crystal & space group & method & result \\
\hline
Cr4AlAgSe8 & F-43m & DFT (r2SCAN) & highest vibration at Γ, without the longitudinal shift 321 cm⁻¹; share of the strongest infrared line in the strength of all 45 %; strength of the strongest infrared line 1219 km/mol per formula unit; strength per volume of all the infrared lines 9.09 km/mol per Å³; frequency of the strongest infrared line 321 cm⁻¹ \\
AlB2 (aluminum diboride) & P6/mmm & r²SCAN, quasi-harmonic to first order & mean linear thermal expansion at 300 K by r2SCAN 10.3 10⁻⁶/K; mean linear thermal expansion from 300 to 1000 K by r2SCAN 13.0 10⁻⁶/K; mean Grüneisen parameter at 300 K by r2SCAN 1.78; thermal pressure coefficient at 300 K by r2SCAN 5.54 MPa/K \\
TaNb4Sb4 & I4/m & r²SCAN+rVV10 & bulk modulus 108 GPa \\
MgBi4Te7 & P-3m1 & HSE06+D3 & magnetic moment 0.00 μB per atom \\